Computed values

Calculations on CmPt2 (space group Fd-3m) with r²SCAN yield an interband part of Im ε(ω) at a photon energy of 3 eV of 22 and an interband part of Im ε(ω) at a photon energy of 5 eV of 7.3.
Calculations on AlNaO3Rb2 (space group C2/m) with r²SCAN yield an energy separation ΔE to the next valence band of 0.09 eV.
With r²SCAN, we obtain for Sc5SeS5 (space group C2/m) a real permittivity ε′ at 633 nm of 0.26 and an imaginary part of the dielectric constant at a wavelength of 633 nm of 1.6.
With r²SCAN, we obtain for GaIn2La (space group P4/mmm) an unscreened free-electron (Drude) plasma energy of 5.86 eV, a smallest eigenvalue of the unscreened plasma frequency tensor of 5.44 eV, a ħω of the lowest plasmon of 12.27 eV, a −Re(ε)/Im(ε) at a wavelength of 633 nm of 0.81, a solar absorptance αs (opaque) of 28 % and a VLT (10 nm film) of 20 %.
Calculations on Br6CdPuTl (space group P-31c) with r2SCAN+U yield a μ_0M_s of 0.17 T.
With r²SCAN, we obtain for In3MnRh4 (space group P4/mmm) (remark: metallic, and in good metals electrons carry most of the heat) a κe at 300 K (Wiedemann–Franz, PBEsol) of 110 W/(m·K), a bulk-to-shear modulus ratio of 2.18, a compressional wave velocity of 5.13 km s⁻¹, a sound velocity vT (shear mode) of 2.73 km s⁻¹, an average sound velocity of 3.05 km s⁻¹, a Debye temperature of 362 K and a κ_min of 0.93 W/(m·K).
With r²SCAN, we obtain for Ca3Zn4Al7 (space group C2/m) a volume per atom of 19.1 Å3/atom.
With r2SCAN+rVV10, we obtain for Rb3AcO3 (space group Imma) a density of states effective mass for electrons of 0.46 m_0, a NC (300 K) of 7.9e+18 per cm³, a splitting between the lowest and second-lowest conduction bands of 1.36 eV, a mh* of 2.4 m_0, a hole DOS effective mass of 3.8 m_0 and an effective density of states at the valence band edge at 300 K of 1.8e+20 per cm³.
With r²SCAN, we obtain for CuHf2Zn (space group Amm2) an interband part of Im ε(ω) at a photon energy of 3 eV of 7.1 and an interband part of Im ε(ω) at a photon energy of 5 eV of 8.9.
With r2SCAN+rVV10, we obtain for C10H10Br2O2 (space group Cc) a formation energy relative to the convex hull of 245 meV/atom, a cohesive energy Ec of 4.70 eV atom⁻¹ and a calculated density of 2.07 g/cc.
Calculations on As4Ni3PdTiZr2 (space group Pm) with r²SCAN yield a K0 of 143 GPa.
With r²SCAN, we obtain for Li4O6TeZn (space group C2) an energy separation ΔE to the next valence band of 0.06 eV.
With r²SCAN, we obtain for Ag2PdPt (space group P63/mmc) (remark: metallic, and in good metals electrons carry most of the heat) a bulk-to-shear modulus ratio of 3.04, a compressional wave velocity of 4.17 km s⁻¹, a sound velocity vT (shear mode) of 1.99 km s⁻¹, an average sound velocity of 2.24 km s⁻¹, a Debye temperature of 265 K and a κ_min of 0.71 W/(m·K).
With r²SCAN, we obtain for La2Ru2GaSn (space group Cm) a per-atom electron population of the occupied Ga(4s) states of 1.2, a band center ε_4s − EF of occupied Ga states of -6.26 eV, a per-atom electron population of the occupied Ga(4p) states of 2.1, a band center ε_4p − EF of occupied Ga states of -2.20 eV, a per-atom electron population of the occupied Sn(5s) states of 1.3 and a band center ε_5s − EF of occupied Sn states of -7.59 eV.
With r2SCAN+U shifted to the HSE06 gap, we obtain for Ba4FeNbO8 (space group P21/c) a refractive index at 589 nm nearly normal to the bc plane of 2.02, a refractive index along the b axis at 589 nm of 2.04 and a 589 nm refractive index for polarization 3° off the c-axis of 2.05.
With r²SCAN, we obtain for BaPdPtSn2 (space group I-4m2) a L* value of 69, a color coordinate a* of 12, a CIELAB yellow-blue coordinate b* of 1 and a CIELAB chroma C* of 12.